C11b niobium disilicide(001) surface, 16.3 Å film | DFT (r2SCAN) (remark: doubtful: it includes the strain energy of another functional's geometry) | surface energy 1.81 J/m²